First-principles data

Mo Σ5 (001) twist GB (bcc) with C, most stable interstitial site, one solute atom per 0.99 nm² by DFT (r2SCAN) (remark: this method missed its lab check) → E_seg vs. interstitial solute in bulk Mo (E_seg < 0: segregation favored) -2.97 eV